Formula, Space group, System, Method, Remark, Result
Ca6Y2Cr4O15, C2, -, PBE+U, -, highest spin moment of any atom 2.920 Bohr magnetons
Cd3Zn3C2Te2, Cmm2, +1.2% biaxial strain in the (001) plane, DFT-PBE, -, volume per atom 21.1 A^3/atom
PtSiCSn, "P3m1, no. 156", under an applied pressure of 12 GPa, DFT-PBE, -, unit-cell parameter a 3.184 Å; c-axis lattice parameter 13.90 Å; mass density 9.631 g cm⁻³; mean nearest-neighbour distance 2.102 Å; d_min(Sn–first shell) 2.070 Å; longest center-to-vertex distance in the Sn coordination polyhedron 2.720 Å
Ba2SnGeS4, -, sheet, DFT (LDA), doubtful, E_vac − E_VBM 3.08 eV